* AgInSTe [R3m], (11-20) facet, 4.0-Å-thick slab: PBE+D3(BJ) ionization potential 5.83 eV